DFT results

r2SCAN gives ordered ZnSn0.5Si0.5O3 [R3, No. 146] (under biaxial strain of +1.2% in the (0001) plane) a theoretical min. direct gap of 3.066 eV.
GW (G0W0 from PBE) gives tetragonal PbTiO3 [P4mm] a theoretical bandgap of 3.55 eV.
PBE+U predicts that In16Ni7Eu2 [Cmmm, No. 65] has a maximum local spin moment of 6.730 μB.
HSE06@PBE predicts that zirconium silicate [P2, No. 3] has a theoretical min. direct gap of 6.672 eV.